r2SCAN+rVV10 gives C6H18O8P2Zn (C2/c) a mean Bader basin volume (Zn) of 10.8 Å³, a mean Bader basin volume (H) of 5.3 Å³, a mean Bader basin volume (C) of 9.1 Å³, a mean Bader basin volume (P) of 3.5 Å³ and a mean Bader basin volume (O) of 18.0 Å³.
r2SCAN predicts that FeMo5W6 (P-1) has an electrons per atom (filled shells, W 5d) of 4.9, a band centre from the Fermi level (filled shells, W 5d) of -3.03 eV, an electrons per atom (filled shells, Mo 4d) of 5.2, a band centre from the Fermi level (filled shells, Mo 4d) of -2.95 eV, an electrons per atom (filled shells, Fe 3d) of 6.5 and a band centre from the Fermi level (filled shells, Fe 3d) of -3.07 eV.
r2SCAN gives CsCl-type MgLa an interband ε2 (3 eV) of 9.4 and an interband ε2 (5 eV) of 4.1.
r2SCAN gives SrLa3Al8 (R3m) a mean Bader basin volume (Sr) of 18.7 Å³, a mean Bader basin volume (La) of 24.0 Å³ and a mean Bader basin volume (Al) of 22.5 Å³.
r2SCAN predicts that AlV5C2 (Immm) has an interband ε2 (3 eV) of 16 and an interband ε2 (5 eV) of 10.
r2SCAN predicts that Zn5Hf4Y (P4/mmm) has an interband ε2 (0.5 eV) of 43, an interband ε2 (0.75 eV) of 27, an interband ε2 (1 eV) of 28, an interband ε2 (1.25 eV) of 28, an interband ε2 (1.5 eV) of 26 and an interband ε2 (2 eV) of 26.
r2SCAN predicts that In4Rh2CaSr (Amm2) has a states at the Fermi level per eV per atom of its element (Sr 4d) of 0.31, a states at the Fermi level per eV per atom of its element (Ca 3d) of 0.26, a states at the Fermi level per eV per atom of its element (Rh 4d) of 0.48, a states at the Fermi level per eV per atom of its element (In 5s) of 0.049 and a states at the Fermi level per eV per atom of its element (In 5p) of 0.43.
r2SCAN gives PtRhMo (I4mm) a states at the Fermi level per eV per atom of its element (Mo 4d) of 0.85, a states at the Fermi level per eV per atom of its element (Rh 4d) of 0.69 and a states at the Fermi level per eV per atom of its element (Pt 5d) of 0.39.